Crystal & Case & Theory & Remark & Result \\
\hline
hydroxylated monoclinic HfO2(-111), with 2.3 terminal OH and 2.3 bridging OH per nm² & C atom (bonded to 2 H, N and C; one of 2 alike) of intact adsorbed HNEt2, coverage 0.76 per nm² & r2SCAN ΔSCF on r2SCAN+rVV10 geometries & not checked against measurements & core-level C 1s binding-energy shift (relative to C bonded to 2 H, N and C in gaseous HNEt2) -0.53 eV; initial-state part of the C 1s shift (relative to C bonded to 2 H, N and C in gaseous HNEt2) 0.68 eV; final-state (screening) part of the C 1s shift (relative to C bonded to 2 H, N and C in gaseous HNEt2) -1.21 eV \\
one He atom on free-standing monolayer 1H-MoS2 with a vacancy of one Mo and three of its S neighbours (cut from the upper face) & - & r2SCAN+rVV10 & r2SCAN+rVV10 missed its lab check on the few such cases measured; the defect has reconstructed, with an atom moved to another site & energy relative to the free gas (at the transition state for passing through) 2.04 eV; adsorption energy (in its physisorption well on the upper side, negative if bound) -0.020 eV; barrier to pass through the sheet from its physisorption well on the upper side 2.06 eV \\